SrCaIn2Al2Te5Se3 [P1] by hybrid DFT (HSE06) → theoretical electronic band gap 1.64 eV
ordered Zr0.5Ti0.5Ge0.5Si1.5 [C2, No. 5], (100) face, slab thickness = 8.7 Å by r2SCAN+rVV10 → theoretical electronic band gap 0.00 eV
ordered Cd0.8Hg0.2S0.6Te0.4 [Cm, No. 8], (010) face, slab thickness = 8.6 Å by HISS → theoretical electronic band gap 2.54 eV
LuCuO3 [Pnma, No. 62] by HSE12s+SOC → theoretical electronic band gap 2.08 eV